First-principles data

Q: What does PBEsol give for Sc8AlInN10 (space group P2/m) (remark: doubtful: it includes the strain energy of another functional's geometry)?
A: The mixing enthalpy with respect to R3̄m Sc₄InN₅ and R3̄m Sc₄AlN₅ is 12.19 meV atom⁻¹.